Calculated properties

Q: What does DFT (r2SCAN) give for LiO$_{12}$P$_{4}$Tb (C2/c)?
A: The C$_{11}$ is 134 GPa, the C$_{12}$ is 13.1 GPa, the C$_{13}$ is 38.9 GPa, the C$_{22}$ is 140 GPa, the C$_{23}$ is 36.2 GPa and the C$_{33}$ is 114 GPa.

Task: estimate the DFT (r2SCAN) result for Bi$_{2}$Ga$_{2}$Zn (P4/mbm).
Answer: C$_{11}$ 69.8 GPa, C$_{12}$ 56.0 GPa, C$_{13}$ 42.8 GPa, C$_{33}$ 50.3 GPa, C$_{44}$ 10.0 GPa and C$_{66}$ 0.0 GPa

Q: What does DFT (r2SCAN) give for Sr2HoCu2GaO7 (Ima2)?
A: The C$_{11}$ is 182 GPa, the C$_{12}$ is 70.7 GPa, the C$_{13}$ is 65.9 GPa, the C$_{22}$ is 239 GPa, the C$_{23}$ is 87.0 GPa and the C$_{33}$ is 267 GPa.

Q: What does DFT (r2SCAN) give for Cr$_{5}$P$_{3}$Zr (P2$_{1}$/m)?
A: The C$_{46}$ is 4.0 GPa.

Q: What does DFT (r2SCAN) give for Cu$_{2}$HgS$_{3}$SiTe (Cm)?
A: The C$_{46}$ is -1.7 GPa.

Q: What does r²SCAN+U give for Na2FeU2(C2O4)6·4H2O (P-1)?
A: The C$_{44}$ is 15.7 GPa, the C$_{55}$ is 12.6 GPa, the C$_{66}$ is 13.2 GPa, the C$_{14}$ is 1.6 GPa, the C$_{15}$ is -2.6 GPa and the C$_{16}$ is -3.4 GPa.

Q: What does DFT (r2SCAN) give for NdRe2 (P63/mmc)?
A: The C$_{11}$ is 243 GPa, the C$_{12}$ is 187 GPa, the C$_{13}$ is 164 GPa, the C$_{33}$ is 247 GPa and the C$_{44}$ is 11.6 GPa.

Task: estimate the r²SCAN+rVV10 result for Ag5AsSe4 (P1).
Answer: C$_{45}$ 2.8 GPa, C$_{46}$ 4.2 GPa and C$_{56}$ -1.7 GPa

Task: estimate the DFT (r2SCAN) result for Ag$_{2}$Au$_{3}$Mg$_{2}$ (C2/m).
Answer: C$_{46}$ -1.5 GPa

Task: estimate the DFT (r2SCAN) result for LaNi4Ge (Cmmm).
Answer: C$_{44}$ 37.7 GPa, C$_{55}$ 83.7 GPa and C$_{66}$ 41.9 GPa

Task: estimate the DFT (r2SCAN) result for AlGaSe$_{4}$Zn (I$\bar{4}$).
Answer: C$_{16}$ 0.5 GPa

Q: What does r²SCAN+U give for KFe(SO$_{4}$)$_{2}$·H$_{2}$O (P2$_{1}$/m)?
A: The C$_{46}$ is 10.4 GPa.

Task: estimate the r²SCAN+U result for K2Co3(SO4)3(OH)2·2H2O (Cmc21).
Answer: C$_{44}$ 31.2 GPa, C$_{55}$ 26.4 GPa and C$_{66}$ 22.2 GPa

Task: estimate the DFT (r2SCAN) result for La3Cu7Zn2 (R-3m).
Answer: C$_{11}$ 103 GPa, C$_{12}$ 58.4 GPa, C$_{13}$ 72.5 GPa, C$_{33}$ 146 GPa, C$_{44}$ 39.2 GPa and C$_{14}$ 3.7 GPa

Q: What does r²SCAN+rVV10 give for Cs$_{4}$O$_{4}$Sn (P2$_{1}$/c)?
A: The C$_{44}$ is 8.4 GPa, the C$_{55}$ is 13.3 GPa, the C$_{66}$ is 6.3 GPa, the C$_{15}$ is -2.1 GPa, the C$_{25}$ is -0.9 GPa and the C$_{35}$ is 0.1 GPa.

Q: What does DFT (r2SCAN) give for RhCu2Zn4 (Cmmm)?
A: The C$_{44}$ is 35.3 GPa, the C$_{55}$ is 54.6 GPa and the C$_{66}$ is 77.9 GPa.

Q: What does DFT (r2SCAN) give for Ba$_{2}$Rh$_{5}$Si$_{4}$ (Fmmm)?
A: The C$_{11}$ is 235 GPa, the C$_{12}$ is 59.4 GPa, the C$_{13}$ is 104 GPa, the C$_{22}$ is 141 GPa, the C$_{23}$ is 102 GPa and the C$_{33}$ is 172 GPa.

Task: estimate the DFT (r2SCAN) result for AgRh$_{2}$Sn (Fm$\bar{3}$m).
Answer: C$_{11}$ 227 GPa, C$_{12}$ 160 GPa and C$_{44}$ 90.8 GPa

Q: What does DFT (r2SCAN) give for Ni$_{7}$PtSi$_{8}$ (P$\bar{1}$)?
A: The C$_{44}$ is 125 GPa, the C$_{55}$ is 115 GPa, the C$_{66}$ is 84.8 GPa, the C$_{14}$ is 0.2 GPa, the C$_{15}$ is 0.2 GPa and the C$_{16}$ is 13.6 GPa.

Task: estimate the r²SCAN+U result for BaO$_{3}$V (Cm).
Answer: C$_{46}$ 6.0 GPa

Task: estimate the DFT (r2SCAN) result for Ga$_{4}$La$_{2}$Y (Immm).
Answer: C$_{11}$ 132 GPa, C$_{12}$ 23.6 GPa, C$_{13}$ 28.7 GPa, C$_{22}$ 91.3 GPa, C$_{23}$ 36.5 GPa and C$_{33}$ 114 GPa

Task: estimate the DFT (r2SCAN) result for O$_{8}$P$_{2}$SnSrZn (P$\bar{1}$).
Answer: C$_{11}$ 94.5 GPa, C$_{12}$ 34.2 GPa, C$_{13}$ 27.1 GPa, C$_{22}$ 75.0 GPa, C$_{23}$ 27.4 GPa and C$_{33}$ 76.0 GPa

Q: What does DFT (r2SCAN) give for Ga$_{6}$MgY (P4/mmm)?
A: The C$_{11}$ is 93.5 GPa, the C$_{12}$ is 57.2 GPa, the C$_{13}$ is 52.3 GPa, the C$_{33}$ is 95.1 GPa, the C$_{44}$ is 20.1 GPa and the C$_{66}$ is 25.8 GPa.

Task: estimate the r²SCAN+rVV10 result for C$_{16}$H$_{48}$Si$_{8}$ (P$\bar{1}$).
Answer: C$_{24}$ -1.1 GPa, C$_{25}$ -1.7 GPa, C$_{26}$ -1.8 GPa, C$_{34}$ -2.6 GPa, C$_{35}$ 1.6 GPa and C$_{36}$ -0.2 GPa

Q: What does r²SCAN+U give for HfVO4 (I41md)?
A: The C$_{11}$ is 441 GPa, the C$_{12}$ is 26.7 GPa, the C$_{13}$ is 101 GPa, the C$_{33}$ is 268 GPa, the C$_{44}$ is 108 GPa and the C$_{66}$ is 45.0 GPa.

Q: What does DFT (r2SCAN) give for Bi$_{2}$CuO$_{6}$Ti (P2$_{1}$/c)?
A: The C$_{44}$ is 63.2 GPa, the C$_{55}$ is 44.8 GPa, the C$_{66}$ is 62.5 GPa, the C$_{15}$ is -11.5 GPa, the C$_{25}$ is -7.1 GPa and the C$_{35}$ is -0.5 GPa.

Task: estimate the DFT (r2SCAN) result for BaN$_{6}$ (P2$_{1}$/m).
Answer: C$_{46}$ 0.8 GPa

Q: What does r²SCAN+rVV10 give for C$_{36}$H$_{34}$O$_{2}$ (P$\bar{1}$)?
A: The C$_{24}$ is -12.4 GPa, the C$_{25}$ is -1.3 GPa, the C$_{26}$ is 0.7 GPa, the C$_{34}$ is -13.3 GPa, the C$_{35}$ is 1.0 GPa and the C$_{36}$ is 0.9 GPa.

Task: estimate the DFT (r2SCAN) result for Ba$_{5}$Cl$_{6}$O$_{4}$Si (C2/c).
Answer: C$_{11}$ 48.2 GPa, C$_{12}$ 21.3 GPa, C$_{13}$ 22.6 GPa, C$_{22}$ 64.6 GPa, C$_{23}$ 33.9 GPa and C$_{33}$ 74.9 GPa

Q: What does r²SCAN+rVV10 give for C26H46O4 (P-1)?
A: The C$_{45}$ is -2.5 GPa, the C$_{46}$ is -0.5 GPa and the C$_{56}$ is -0.6 GPa.

Q: What does r²SCAN+rVV10 give for MgH$_{2}$P$_{2}$O$_{6}$·4H$_{2}$O (P$\bar{1}$)?
A: The C$_{24}$ is -6.6 GPa, the C$_{25}$ is -0.7 GPa, the C$_{26}$ is 2.0 GPa, the C$_{34}$ is 9.8 GPa, the C$_{35}$ is -12.2 GPa and the C$_{36}$ is -1.3 GPa.

Q: What does DFT (r2SCAN) give for AgGaPdSc (F$\bar{4}$3m)?
A: The C$_{11}$ is 133 GPa, the C$_{12}$ is 113 GPa and the C$_{44}$ is 39.2 GPa.